Simulation summary

With r2SCAN+rVV10, we obtain for the reaction Al(CH3)3(g) → Al(CH3)2* + CH3* (dissociative adsorption; Al(CH3)2 goes to the N atom and CH3 to the In atom) at two bonded surface atoms (bare In and bare N) on bare InN(11-20) surface (A = 1.40 nm² per surface cell) (remark: the saddle covers only part of the step; the saddle may be that of another motion) a Al-N distance at the transition state (a bond that the reaction forms) of 1.90 Å, a C-In distance at the transition state (a bond that the reaction forms) of 2.70 Å, a Al-C distance at the transition state (a bond that the reaction breaks) of 2.05 Å and a lower bound on the transition state's imaginary frequency of 44 cm-1.
Calculations on the (F(O)–Sn(Si)) defect complex in alpha-quartz SiO2 (total magnetic moment 0 μB for q = +1 and 1 μB for q = 0, metastable configuration at q = +1) with HISS (remark: it has rearranged away from the named sites; such values missed their lab check) yield a vertical emission energy if radiative (electron capture at charge +1) of 2.08 eV, a vertical photoionization energy (electron release from charge 0) of 6.50 eV, a vertical emission energy if radiative (hole capture at charge 0) of 2.47 eV and a vertical photoionization energy (hole release from charge +1) of 6.89 eV.